DFT results

Calculations on 3C-SiC (space group F-43m, cubic) with DFT-r2SCAN (remark: doubtful: it includes the strain energy of another functional's geometry) yield an energy relative to the P63mc phase of 0.23 meV/atom.